{"formula": "MgAl2O4 spinel", "sg": "Fd-3m", "xc": "QSGW", "calculated energy band gap [eV]": 9.5}
{"formula": "CaFeB", "sg": "P4/nmm", "case": "neutral Ca vacancy defect (Vac_Ca), vs. pure elements, 24 atoms/cell", "xc": "SCAN+rVV10", "remark": "doubtful: it includes the strain energy of another functional's geometry", "formation enthalpy [eV]": 2.3}
{"formula": "Ni3AgAl4", "sg": "P4/mmm", "case": "(110) surface, 8.1 Å film", "xc": "HSE", "electron work function [eV]": 4.7}
{"formula": "YSc5InN7", "sg": "Cm", "case": "neutral N vacancy (site 2 of 7), 28-atom cell, from the pure elements", "xc": "LDA", "remark": "doubtful: it includes the strain energy of another functional's geometry", "formation enthalpy [eV]": 3.0}
{"formula": "TaPt3Se8", "sg": "P-3m1", "case": "Cl atom occupying a Se lattice site (Cl_Se) (site 2 of 4), site fraction 1/24", "xc": "optB88-vdW", "electronic density of states near the Fermi level (within about 0.4 eV) [states/eV per atom]": 0.358}
{"formula": "Co2PtTe6", "sg": "P-31m", "xc": "BEEF-vdW", "electronic density of states near the Fermi level (within about 0.2 eV) [states/eV per atom]": 0.504}
{"formula": "GaBP2", "sg": "P3m1", "case": "(11-20)-oriented surface, 3.5 Å thick film", "xc": "GGA-PBEsol", "surface formation energy [J m-2]": 0.5}
{"formula": "wakefieldite (YVO4)", "case": "Pb atom occupying a vanadium lattice site (Pb_V), site fraction 1/6", "xc": "HSE", "calculated E_LUMO − E_HOMO [eV]": 0.000}